At the MACE-MPA-0 (machine-learned potential) level, Hf₅IrGa₂ in No. 139 shows a modulus of rigidity (Hill average) of 33.03 GPa, an E_Hill of 91.55 GPa, a C11 of 196.4 GPa, a C12 of 111.7 GPa, a C13 of 121.5 GPa and a C33 of 132.4 GPa.
According to vdW-DF2, ZrGaAl₂ in No. 123 has an electronic DOS in a window of about ±0.2 eV centered on the Fermi energy of 0.506 states/eV per atom, a mean Fermi velocity ⟨v_F⟩ of 6.546 10⁵ m/s, a modulus of rigidity (Hill average) of 36.89 GPa, an E_Hill of 95.96 GPa, a C11 of 131.7 GPa and a C12 of 59.99 GPa.